An O atom (bonded to 2 In and 1 Ga; 1.91 Å from the defect) at interstitial H (charge +1; as a hydroxyl; nearest metals In at 2.5 Å, In at 2.7 Å, Ga at 2.7 Å, In at 2.8 Å and In at 2.9 Å) in amorphous multicomponent oxide with In, Ga and Zn cations in a mole ratio of 10:1:1 was studied in DFT (r2SCAN) (remark: such values missed their lab check; a learned potential made the glass; includes a lasting rearrangement of the glass), where its nuclear quadrupole coupling constant C_Q of ¹⁷O equals 4.87 MHz and its electric-field-gradient (EFG) asymmetry η equals 0.23.
An O atom (bonded to 1 In and 3 Zn; to 1 In and 4 Zn without the defect; 3.29 Å from the defect) at an O vacancy holding two H (charge 0; as two H on metals; the missing O was bonded to 1 In and 3 Zn; nearest metals Zn at 1.9 Å, Zn at 2.1 Å, Zn at 2.2 Å, In at 2.3 Å and Zn at 3.0 Å) in amorphous indium zinc oxide with an atomic In:Zn ratio of 1:3 was studied in DFT (r2SCAN) (remark: such values missed their lab check; a learned potential made the glass), where its nuclear quadrupole coupling constant C_Q of ¹⁷O equals 2.01 MHz and its electric-field-gradient (EFG) asymmetry η equals 0.45.
Within LAK on r2SCAN geometries, an O atom (neighbours Ga at 1.83 Å (which has 4 O), Zn at 2.02 Å (4 O), In at 2.08 Å (5 O); 2.63 Å from the defect) at interstitial H (charge -1; as H on metal; nearest metals Ga at 1.5 Å, Ga at 2.8 Å, Zn at 3.0 Å, Ga at 3.1 Å and Zn at 3.7 Å) in low-density a-InGaZnO4 (ρ = 5.24 g/cm³) (remark: such values missed their lab check; a learned potential made the glass; usually not the lowest form at this charge) is found to have a nuclear quadrupole coupling constant C_Q of ¹⁷O of 3.72 MHz and an electric-field-gradient (EFG) asymmetry η of 0.77.
Within LAK on r2SCAN geometries, an O atom (bonded to 1 In and 3 Zn at 1.93 to 2.25 Å) in amorphous multicomponent oxide with In, Ga and Zn cations in a mole ratio of 4:2:3 (no defects, quench #6) (remark: such values missed their lab check; a learned potential made the glass; the sign means little, as η is near 1) is found to have a nuclear quadrupole coupling constant C_Q of ¹⁷O of 2.08 MHz.
Within LAK on r2SCAN geometries, an O atom (bonded to 2 In and 2 Ga; 3.24 Å from the defect) at an O vacancy (charge +2; the missing O was bonded to 2 In, 1 Ga and 1 Zn; nearest metals Zn at 1.9 Å, Ga at 2.0 Å, In at 2.4 Å, In at 2.6 Å and Ga at 3.3 Å) in amorphous multicomponent oxide with In, Ga and Zn cations in a mole ratio of 2:1:2 (remark: such values missed their lab check; a learned potential made the glass) is found to have a nuclear quadrupole coupling constant C_Q of ¹⁷O of 1.96 MHz.
Within LAK on r2SCAN geometries, an O atom (bonded to 3 In; 2.65 Å from the defect) at an O vacancy (charge +2; the missing O was bonded to 3 In and 1 Ga; nearest metals Ga at 1.9 Å, In at 2.3 Å, In at 2.5 Å, In at 2.5 Å and In at 3.4 Å) in amorphous indium gallium oxide with an atomic In:Ga ratio of 3:1 (remark: such values missed their lab check; a learned potential made the glass; includes a lasting rearrangement of the glass) is found to have a nuclear quadrupole coupling constant C_Q of ¹⁷O of 4.69 MHz.
Within HSE06 on r2SCAN geometries, an O atom (bonded to 2 Ga and 1 Zn; 2.79 Å from the defect) at interstitial H (charge -1; as H on metal; nearest metals Zn at 1.7 Å, Zn at 2.1 Å, Ga at 2.5 Å, In at 3.2 Å and Zn at 3.4 Å) in amorphous multicomponent oxide with In, Ga and Zn cations in a mole ratio of 1:3:2 (remark: such values missed their lab check; a learned potential made the glass; usually not the lowest form at this charge) is found to have a nuclear quadrupole coupling constant C_Q of ¹⁷O of -3.96 MHz.
Within LAK on r2SCAN geometries, an O atom (bonded to 2 Ga and 1 Zn; 3.69 Å from the defect) at an O vacancy holding two H (charge +2; as one H on metal and a hydroxyl; the missing O was bonded to 4 Zn; nearest metals Zn at 2.1 Å, Zn at 2.2 Å, Zn at 2.3 Å, Zn at 2.8 Å and Zn at 3.7 Å) in amorphous Ga-Zn oxide (Ga:Zn = 1:5) (remark: such values missed their lab check; a learned potential made the glass) is found to have a nuclear quadrupole coupling constant C_Q of ¹⁷O of 4.75 MHz.
An O atom (bonded to 1 In, 2 Ga and 1 Zn at 1.89 to 2.20 Å) in amorphous multicomponent oxide with In, Ga and Zn cations in a mole ratio of 1:1:2 (no defects, quench #4) was studied in r2SCAN with semicore states (remark: such values missed their lab check; a learned potential made the glass), where its nuclear quadrupole coupling constant C_Q of ¹⁷O equals -2.47 MHz.
An O atom (bonded to 4 Zn; to 3 Zn without the defect; 2.99 Å from the defect) at an O vacancy holding one H (charge -1; as H on metal; the missing O was bonded to 1 In, 2 Ga and 1 Zn; nearest metals Zn at 1.8 Å, In at 2.2 Å, Ga at 2.4 Å, Ga at 3.1 Å and Zn at 3.4 Å) in amorphous multicomponent oxide with In, Ga and Zn cations in a mole ratio of 1:2:1 was studied in LAK on r2SCAN geometries (remark: such values missed their lab check; a learned potential made the glass; it may ionize in a larger cell; metals trap two of the electrons, and in HSE06 such forms are almost never as stable as charge +1; the sign means little, as η is near 1), where its nuclear quadrupole coupling constant C_Q of ¹⁷O equals -1.62 MHz.
An O atom (of a hydroxyl; neighbours In at 2.22 Å (which has 6 O), In at 2.28 Å (5 O), In at 2.30 Å (5 O); H at 1.007 Å; 1.01 Å from the defect) at interstitial H (charge +1; as a hydroxyl; nearest metals In at 2.7 Å, Ga at 2.7 Å, In at 2.7 Å, In at 2.8 Å and In at 2.9 Å) in amorphous multicomponent oxide with In, Ga and Zn cations in a mole ratio of 4:1:1 was studied in DFT (r2SCAN) (remark: such values missed their lab check; a learned potential made the glass), where its nuclear quadrupole coupling constant C_Q of ¹⁷O equals -4.10 MHz and its electric-field-gradient (EFG) asymmetry η equals 0.73.
An O atom (bonded to 2 In, 1 Ga and 1 Zn; to 1 Ga and 2 Zn without the defect; 3.49 Å from the defect) at an O vacancy (charge 0; the missing O was bonded to 1 In, 1 Ga and 2 Zn; nearest metals Ga at 1.7 Å, In at 1.9 Å, Zn at 2.0 Å, Zn at 2.6 Å and Ga at 2.8 Å) in amorphous multicomponent oxide with In, Ga and Zn cations in a mole ratio of 2:1:3 was studied in DFT (r2SCAN) (remark: such values missed their lab check; a learned potential made the glass; it may ionize in a larger cell), where its nuclear quadrupole coupling constant C_Q of ¹⁷O equals -2.46 MHz and its electric-field-gradient (EFG) asymmetry η equals 0.24.